Simulation summary

| compound | space group | case | theory | remark | result |
|---|---|---|---|---|---|
| rhombohedral Zr3N4 | R-3m | P substituting for N (P_N) (3-fold site), 1 out of 28 | DFT (LDA) | doubtful: it includes the strain energy of another functional's geometry | substitutional energy 2.47 eV |
| cubic FrK2As(110) slab | Fm-3m | slab thickness = 11.7 Å | HISS | - | electron affinity (EA) 1.87 eV |
| hexagonal Fe2Si(10-10) slab | P-62m | slab thickness = 5.6 Å | DFT (r2SCAN) | - | E_vac − E_F 4.69 eV |
| monoclinic Y2Cu2O5(100) slab | C2/m | slab thickness = 17.2 Å | DFT (LDA) | doubtful: it includes the strain energy of another functional's geometry | γ_surf 0.95 J m⁻² |
| TiTa2Fe3 | P4/mmm | - | DFT-PBEsol | - | a 2.989 Å; c 9.003 Å |
| beta-Sr2SiO4 | P21/c | Ir substituting for Si (Ir_Si), 1 out of 4 | DFT (LDA) | - | calculated energy gap between occupied and unoccupied states 0.389 eV |
| hexagonal Hf4ZnInN2 | P-6m2 | - | DFT-PBEsol | - | mean density of states in a window of roughly ±0.4 eV centred on E_F 0.328 states/eV per atom |
| monoclinic RuRh2Co2Al5 | P2/m | - | PET-OMat-S (machine-learned potential) | - | formation enthalpy -0.81 eV/atom |
| orthorhombic Cs4HF2Br | Pmmm | - | DFT (r2SCAN) | - | cell volume per atom 34.4 Å³ per atom |
| cubic AuCr4GaS8 | F-43m | - | PBEsol+DMFT | not the ground state | long-time d-shell moment in the paramagnet (maximum over sites) 3.049 μB; largest unscreened (instantaneous) d-shell local moment 3.284 μB |
| monoclinic K2NaInI4 | P2/m | neutral I antisite on the In site (I_In), 32-atom supercell, referenced to the pure elements | PET-OMat-S (machine-learned potential) | - | defect formation energy 1.16 eV |
| hexagonal ScPt2Zn | P63/mmc | - | r2SCAN+SOC | - | mean density of states in a window of roughly ±0.2 eV centred on E_F 0.404 states/eV per atom |
| monoclinic HfTa2Te6 | C2/m | - | rVV10 | - | bulk elastic modulus 34 GPa |
| La4SnSe3 | I4/mmm | (100) surface, 15.4 Å film | optPBE-vdW | - | mean density of states in a window of roughly ±0.2 eV centred on E_F 0.530 states/eV per atom |
| monoclinic MnTe2S6 | C2/m | 2D slab, 2-layer | PBEsol+DMFT | - | long-time d-shell moment in the paramagnet (maximum over sites) 3.193 μB; largest unscreened (instantaneous) d-shell local moment 3.421 μB |
| Mo3Te4 | R-3 | I substituting for Te (3-fold site), 1 in 16 | r2SCAN+SOC | - | substitutional energy -0.35 eV |